crystal & symmetry & theory & density of states within about 0.2 eV of the Fermi energy [states/eV per atom] \\
\hline
Hf$_5$Ru$_4$Ni & #123 & r²SCAN & 0.567 \\